With RPBE ΔSCF on r2SCAN+rVV10 geometries, we obtain for an I atom (in a molecule with no bond to the surface; bonded to Hf; one of 4 alike) of intact adsorbed HfI4 on H-covered Ru(0001) (θ = 1 ML, fcc sites) (adsorbate coverage of 0.99 per nm²) (remark: not checked against measurements; a charge-transfer final state, so the main line may lie higher) an I 3d5/2 binding energy shift relative to I bonded to Hf in gas-phase HfI$_{4}$ (work function of the adsorbate-free surface added) of -1.27 eV. With r2SCAN ΔSCF on r2SCAN+rVV10 geometries, we obtain for an I atom (bonded to Ti of the surface) of reacted SiH2I2 (split into H2ISi (on O and Ti) and I (on Ti)) on bare anatase TiO2(101) (coverage 0.86 per nm²) (remark: not checked against measurements; other products may be lower) an I 3d5/2 binding energy shift relative to I bonded to Si in gas-phase SiH$_{2}$I$_{2}$ of -2.76 eV, a ΔBE_initial(I 3d5/2) vs. I bonded to Si in SiH$_{2}$I$_{2}$(g) of -1.02 eV and a final-state contribution to the I 3d5/2 core-level shift relative to I bonded to Si in gas-phase SiH$_{2}$I$_{2}$ of -1.74 eV. With r2SCAN ΔSCF on r2SCAN+rVV10 geometries, we obtain for an I atom (bonded to Ti of the surface) of the adsorbed product of the step SiH2I2 → SiH2I* + I* on bare TiN(100) (coverage 0.86 per nm²) (remark: not checked against measurements; the program warned about the relaxation's electronic state; the product may have lower forms) an I 3d5/2 binding energy shift relative to I bonded to Si in gas-phase SiH$_{2}$I$_{2}$ (work function of the adsorbate-free surface added) of -4.93 eV, an I 3d5/2 BE shift, initial-state part (adsorbate-free surface WF added, reference: I bonded to Si in gas-phase SiH$_{2}$I$_{2}$) of -2.72 eV and an I 3d5/2 BE shift due to final-state effects, referenced to I bound to Si in SiH$_{2}$I$_{2}$ vapor (WF of the adsorbate-free surface added to the BE) of -2.21 eV. With PBEsol ΔSCF on r2SCAN+rVV10 geometries, we obtain for an I atom (in H2ISi; bonded to Si; accepting an H bond from O) of reacted SiH2I2 (split into H2ISi (on Ge) and I (on Si)) on Si$_{0.5}$Ge$_{0.5}$(100) with OH and H coadsorbed at the Si and Ge sites, respectively, of every dimer, on alternate sides of the row (adsorbate coverage of 0.82 per nm²) (remark: not checked against measurements; one random arrangement of the alloy; other products may be lower) an I 3d5/2 binding energy shift relative to I bonded to Si in gas-phase SiH$_{2}$I$_{2}$ of -1.94 eV. With r2SCAN ΔSCF on r2SCAN+rVV10 geometries, we obtain for an I atom (bonded to Hf, and to 2 Co of the surface; one of 3 alike) of intact adsorbed HfI4 on bare Co(0001) (coverage 1.19 per nm²) (remark: not checked against measurements) an I 3d5/2 binding energy shift relative to I bonded to Hf in gas-phase HfI$_{4}$ (work function of the adsorbate-free surface added) of -1.30 eV, an I 3d5/2 BE shift, initial-state part (adsorbate-free surface WF added, reference: I bonded to Hf in gas-phase HfI$_{4}$) of 1.07 eV and an I 3d5/2 BE shift due to final-state effects, referenced to I bound to Hf in HfI$_{4}$ vapor (WF of the adsorbate-free surface added to the BE) of -2.37 eV. Calculations on an I atom (in I3Ti; bonded to Ti, and to 3 Mo of the surface; one of 3 alike) of reacted TiI4 (split into I3Ti (on Mo) and I (on Mo)) on pristine Mo(110) (adsorbate coverage of 0.89 per nm²) with PBEsol ΔSCF on r2SCAN+rVV10 geometries (remark: not checked against measurements; other products may be lower) yield a core-level I 3d5/2 binding-energy shift (relative to I bonded to Ti in gaseous titanium tetraiodide, after adding the adsorbate-free surface's work function) of -0.94 eV. Calculations on an I atom (in HfI3; bonded to Hf, and to Si of the surface; one of 2 alike) of reacted HfI4 (split into HfI3 (on Co and Si) and I (on Co and Si)) on pristine CoSi$_{2}$(111) terminated by a complete Si–Co–Si triple layer (adsorbate coverage of 0.91 per nm²) with r2SCAN ΔSCF on r2SCAN+rVV10 geometries (remark: not checked against measurements; other products may be lower) yield an I 3d5/2 binding energy shift relative to I bonded to Hf in gas-phase HfI$_{4}$ (work function of the adsorbate-free surface added) of -1.79 eV, an I 3d5/2 BE shift, initial-state part (adsorbate-free surface WF added, reference: I bonded to Hf in gas-phase HfI$_{4}$) of 0.63 eV and an I 3d5/2 BE shift due to final-state effects, referenced to I bound to Hf in HfI$_{4}$ vapor (WF of the adsorbate-free surface added to the BE) of -2.42 eV.